We ran r2SCAN on AgCdF4 [P2_1/c, No. 14] and found that its net magnetization is 0.00 Bohr magnetons per atom.
We ran r2SCAN+rVV10 on Rb3GdF6 [P-3m1] and found that its density ρ is 4.59 g/cm3 and its atomisation energy per atom is 4.75 eV per atom.